Simulation summary

According to r2SCAN+rVV10, a full inhibitor layer of phenol (bound by phenol → C6H5O* + ½ H2) on pristine (100) surface of TiN (1.78 nm² slab cell, inhibitor loading 5.6 molecules/nm²) (remark: its electronic state is in doubt) has a work function of 3.52 eV.

According to r2SCAN+rVV10, an inhibitor layer of (dimethylamino)dimethyl(3,3,3-trifluoropropyl)silane (bound by SiMe2(C2H4CF3)(NMe2) → SiC7H15NF3* + ½ H2) on clean (110) surface of molybdenum (1.54 nm² slab cell, inhibitor loading 0.7 molecules/nm²) has a work function of 3.93 eV.